Simulation summary

formula & symmetry & case & theory & volume [Å³/atom] \\
\hline
TaTi$_{3}$C$_{2}$Si$_{2}$ & Pmm2 & - & r²SCAN & 13.8 \\
Al$_{3}$PSb$_{2}$ & I$\bar{4}$m2 & - & r²SCAN & 26.2 \\
SrCdAsI & R$\bar{3}$m & -1% biaxial strain parallel to (0001) & HSE06+D3(BJ) & 30.3 \\
SrAgO$_{2}$ & P4/mmm & - & HSE06 & 14.8 \\